Calculations on InGa2Al3As6 in P3m1 (+1.6% uniaxial strain along [11-20], other dimensions held) with PBEsol yield a computed energy gap of 0.44 eV.
With HSE06, we obtain for Sc₂IrNi₂Pt in C2/c, monoclinic ([001]–[010] shear strain: +1.12%) a computed energy gap of 0.00 eV.